First-principles data

Compound	Symmetry	Case	Theory	Result
ordered Zr$_{0.5}$Ti$_{0.5}$PtSi	Pmc2$_1$	Cu substituting for Pt (next to 2 Pt, 4 Si, 4 Ti and 2 Zr), sublattice concentration 1/8	r2SCAN	lattice parameter along the a axis 3.850 Å; lattice constant b 7.426 Å; c lattice constant 6.493 Å; mean dopant-site bond length (CN = 12) 2.762 Å; volumetric strain based on volume per atom -0.722 %
Hf2GaAl3	R-3m	-	r2SCAN	lattice parameter along the a axis 5.251 Å; c lattice constant 12.73 Å
SnSi3	Pm	Bi substituting for Sn (site 3 of 3), 1 in 6	r2SCAN	lattice parameter along the a axis 7.037 Å; lattice constant b 4.020 Å; c lattice constant 9.936 Å; mean dopant-site bond length (CN = 4) 2.736 Å; volumetric strain based on volume per atom 0.545 %
TaMoS$_4$	Pc	-	r2SCAN+D3(BJ)	lattice parameter along the a axis 6.334 Å; lattice constant b 6.517 Å; c lattice constant 5.633 Å; crystal density 6.058 g/cm³; average distance from each atom to its closest neighbor 2.416 Å; conventional-cell β 107.2 degrees
RhPd	-	(0001) film, about 9 Å thick ({0001} on the underlying hexagonal axes)	PBEsol	lattice parameter along the a axis 2.702 Å; average distance from each atom to its closest neighbor 2.664 Å; thickness between the outermost atoms 6.618 Å
ordered Mg$_{0.5}$Cd$_{0.5}$S$_{0.5}$Se$_{0.5}$	Pmc2$_1$	-	r2SCAN	lattice parameter along the a axis 4.199 Å; lattice constant b 7.223 Å; c lattice constant 6.774 Å; crystal density 4.005 g/cm³; average distance from each atom to its closest neighbor 2.503 Å; Se–neighbour distance averaged over the 4 closest atoms 2.609 Å
TlBr$_2$I	P6$_3$/mmc	Cl substituting for I, sublattice concentration 1/8	r2SCAN	lattice parameter along the a axis 5.205 Å; c lattice constant 16.22 Å; mean dopant-site bond length (CN = 2) 2.437 Å; volumetric strain based on volume per atom -4.287 %
Hg2SnGeAs4	I-4	-	PBEsol	lattice parameter along the a axis 6.040 Å; c lattice constant 11.67 Å
Zr$_4$NiGe	I422	-	r2SCAN	lattice parameter along the a axis 6.526 Å; c lattice constant 5.427 Å
ZrTe$_3$	P2$_1$/m	S substituting for Te (site 1 of 3), sublattice concentration 1/24	r2SCAN+D3(BJ)	lattice parameter along the a axis 5.870 Å; lattice constant b 3.909 Å; c lattice constant 10.23 Å; mean dopant-site bond length (CN = 4) 2.743 Å; volumetric strain based on volume per atom -0.591 %
hexagonal YGaO3	P63cm	Zn substituting for Ga, 1 in 6	r2SCAN	lattice parameter along the a axis 6.078 Å; c lattice constant 11.58 Å; mean dopant-site bond length (CN = 5) 2.033 Å; volumetric strain based on volume per atom 0.530 %
Hf$_6$InN	R$\bar{3}$	-	r2SCAN	lattice parameter along the a axis 8.473 Å; c lattice constant 7.584 Å
orthorhombic NbWTi₂O₈	Pmmm, orthorhombic	substitutional In impurity at the Ti site (site 1 of 2), site fraction 1/6	r2SCAN	lattice parameter along the a axis 2.956 Å; lattice constant b 6.654 Å; c lattice constant 6.842 Å; mean dopant-site bond length (CN = 6) 2.149 Å; volumetric strain based on volume per atom 1.900 %
Ta$_3$WTi$_2$C$_6$	P$\bar{1}$	-	r2SCAN	lattice parameter along the a axis 3.116 Å; lattice constant b 5.377 Å; c lattice constant 8.238 Å
Ca$_3$Mg$_7$Zn$_4$	C2/m	Cd substituting for Mg (3-fold site), sublattice concentration 1/21	r2SCAN	lattice parameter along the a axis 16.76 Å; lattice constant b 4.454 Å; c lattice constant 10.65 Å; mean dopant-site bond length (CN = 3) 2.792 Å; volumetric strain based on volume per atom -0.422 %
MgPbSnS$_3$	P3m1	Al substituting for Sn, sublattice concentration 1/4	r2SCAN	lattice parameter along the a axis 3.957 Å; c lattice constant 10.13 Å; mean dopant-site bond length (CN = 6) 2.593 Å; volumetric strain based on volume per atom -0.949 %
scheelite-type YVO$_4$	I4$_1$/a	H substituting for O, doped with 6.25% hydrogen	HSE06	lattice parameter along the a axis 5.029 Å; c lattice constant 11.18 Å; ⟨d$_{NN}$⟩ at the dopant site 1.735 Å; volumetric strain based on volume per atom 0.244 %
Zr2Zn3Al3	Pmmm	-	r2SCAN	lattice parameter along the a axis 4.060 Å; lattice constant b 4.072 Å; c lattice constant 8.033 Å; crystal density 5.746 g/cm³; average distance from each atom to its closest neighbor 2.846 Å; Al–neighbour distance averaged over the 12 closest atoms 2.864 Å
Cd5S3Te2	Cm	Br substituting for Te, 1 in 6	r2SCAN	lattice parameter along the a axis 7.512 Å; lattice constant b 21.93 Å; c lattice constant 4.342 Å; mean dopant-site bond length (CN = 4) 2.924 Å; volumetric strain based on volume per atom 0.828 %
AuBi	P6$_3$/mmc	-	r2SCAN	lattice parameter along the a axis 4.599 Å; c lattice constant 5.598 Å; crystal density 13.15 g/cm³; average distance from each atom to its closest neighbor 2.900 Å; Bi–neighbour distance averaged over the 6 closest atoms 3.001 Å
WSe$_2$	P$\bar{6}$m2	Ta substituting for W (site 1 of 3), sublattice concentration 1/12	r2SCAN+rVV10	lattice parameter along the a axis 3.319 Å; c lattice constant 26.25 Å; mean dopant-site bond length (CN = 6) 2.562 Å; volumetric strain based on volume per atom 0.051 %
Hf3Ta2NbC6	P3m1	Sc substituting for Hf (site 2 of 3), 1 in 9	r2SCAN	lattice parameter along the a axis 3.216 Å; c lattice constant 15.77 Å; mean dopant-site bond length (CN = 6) 2.317 Å; volumetric strain based on volume per atom -0.043 %
AlGeTe$_3$	-	2D slab	r2SCAN	lattice parameter along the a axis 6.961 Å; thickness between the outermost atoms 3.532 Å
Cu10Sn3	P63/m	Al substituting for Sn, 1 in 6	r2SCAN	lattice parameter along the a axis 7.206 Å; c lattice constant 7.835 Å; mean dopant-site bond length (CN = 13) 2.686 Å; volumetric strain based on volume per atom -1.847 %
PdHF6	C2/m	-	r2SCAN+D3(BJ)	lattice parameter along the a axis 5.013 Å; lattice constant b 8.274 Å; c lattice constant 5.159 Å
La$_2$Au$_4$CuGa$_3$	P$\bar{4}$m2	Pd substituting for Au (site 3 of 3), doped with 25% palladium	r2SCAN	lattice parameter along the a axis 4.434 Å; c lattice constant 10.32 Å; mean dopant-site bond length (CN = 5) 2.517 Å; volumetric strain based on volume per atom -1.375 %
Mg$_2$IrZn$_2$	C2/c	In substituting for Zn, sublattice concentration 1/12	r2SCAN	lattice parameter along the a axis 9.728 Å; lattice constant b 4.889 Å; c lattice constant 7.088 Å; mean dopant-site bond length (CN = 12) 2.874 Å; volumetric strain based on volume per atom 1.737 %
ordered PtS$_{0.25}$Se$_{1.25}$Te$_{0.5}$	P3m1	P substituting for Se (site 1 of 5), sublattice concentration 1/15	r2SCAN+rVV10	lattice parameter along the a axis 3.797 Å; c lattice constant 20.36 Å; mean dopant-site bond length (CN = 3) 2.404 Å; volumetric strain based on volume per atom -1.008 %
ZrPt3Al2	P63/mmc	-	r2SCAN	lattice parameter along the a axis 4.277 Å; c lattice constant 12.24 Å
BaZnIn$_4$	P2$_1$/m	Sr substituting for Ba, sublattice concentration 1/4	PBEsol	lattice parameter along the a axis 4.634 Å; lattice constant b 7.488 Å; c lattice constant 9.198 Å; mean dopant-site bond length (CN = 15) 3.591 Å; volumetric strain based on volume per atom -1.033 %
FeGa	R$\bar{3}$m	Os substituting for Fe (site 2 of 3), sublattice concentration 1/13	PBEsol	lattice parameter along the a axis 12.26 Å; c lattice constant 7.632 Å; mean dopant-site bond length (CN = 12) 2.602 Å; volumetric strain based on volume per atom 1.356 %
Pb$_3$SnSe$_3$Te	Amm2	-	r2SCAN	lattice parameter along the a axis 4.404 Å; lattice constant b 12.47 Å; c lattice constant 8.807 Å